Simulation summary

1. cubic CrN: vdW-DF-C09 (remark: not the ground state) total magnetic moment per atom 0.93 Bohr magnetons per atom
2. Cu2OSe [C2]: DFT (PBEsol) E_form -0.30 eV per atom
3. CsRbBr2 [P4/mmm], 1 + 1 superlattice: PBE0@PBE theoretical VBM–CBM gap 6.14 eV
4. CoNiPd [P3m1]: PET-OMat-S (machine-learned potential) mean atomic volume 12.5 Å³ per atom
5. SeTeW, 2D sheet, two monolayers stacked with a 180° twist, tellurium above selenium: rev-vdW-DF2 (remark: doubtful) ionisation energy 5.51 eV
6. NiPdTe4 [P2/m]: DFT (PBEsol) theoretical VBM–CBM gap 0.00 eV
7. AlInN3Y [P3m1]: SevenNet-0 (machine-learned potential) E_form -0.75 eV per atom
8. AgIn2NaSe4 [I-4], 1/1 superlattice: DFT-LDA hole effective mass (harmonic mean over directions) 0.261 m₀
9. AlHf6Sn [Pm-3]: DFT (PBEsol) electronic DOS in a window of about ±0.4 eV centered on the Fermi energy 1.080 states/eV per atom
10. AlGaIn2O6 [P-3m1], 2/2 superlattice: SevenNet-l3i5+D3(BJ) (machine-learned potential) E_form -2.07 eV per atom
11. As2OSr4 [I4/mmm]: DFT (PBEsol) hole effective mass (harmonic mean over directions) 0.343 m₀
12. MoSeTe [R3m]: optB88-vdW (remark: doubtful) electron band mass 0.88 m₀
13. NaNbO3 [R3c]: HSE06 hybrid DFT theoretical VBM–CBM gap 4.23 eV [experiment: NaNbO3 (orthorhombic perovskite, Pbcm): band gap 3.45 eV]
14. SSeV, 2D sheet, parallel bilayer, Se-on-V stacking: revPBE electronic DOS in a window of about ±0.2 eV centered on the Fermi energy 0.487 states/eV per atom, spin polarisation of the electronic states near the Fermi level -2.13 %, largest local spin magnetic moment μ_spin 0.798 μ_B
15. GaSb, 2D sheet, parallel bilayer, Sb-on-Ga stacking: rev-vdW-DF2 electron work function 4.53 eV
16. Be8CdCu2Mg [P-4m2], 1/1 superlattice: SevenNet-0 (machine-learned potential) B0 120 GPa
17. In2SeS, sheet, two layers, turned 180°, S over Se: PBE+D3(BJ) lattice constant a 3.940 angstrom, avg. NN distance rNN 2.596 angstrom, distance between the outermost atomic planes 14.22 angstrom, vertical separation of the two layer centers 8.932 angstrom
18. AsGaInP [P3m1]: revPBE theoretical VBM–CBM gap 0.24 eV
19. Fe3Ni [P4/mmm]: rSCAN (remark: doubtful: it includes the strain energy of another functional's geometry) E_form -0.02 eV per atom
20. N2NbTa [P-3m1]: DFT (PBEsol) lattice constant a 2.950 angstrom, lattice parameter c 11.07 angstrom, density 12.02 g/cm3, avg. NN distance rNN 2.189 angstrom, average bond length from N to its 6 closest atoms 2.194 angstrom
21. BiLi2NbO6 [R32], 2/2 superlattice: DFT (PBE) mean atomic volume 11.6 Å³ per atom
22. CNb [P-6m2]: WC electronic DOS in a window of about ±0.4 eV centered on the Fermi energy 0.747 states/eV per atom
23. WGeSi [I4mm]: r2SCAN+rVV10 (remark: doubtful: it includes the strain energy of another functional's geometry) E_form -0.10 eV per atom
24. OZn [P4/nmm]: PBE+D3(BJ) E_form -1.02 eV per atom [experiment: OZn (zincite, P63mc): formation enthalpy -348.3 kJ/mol (298 K)]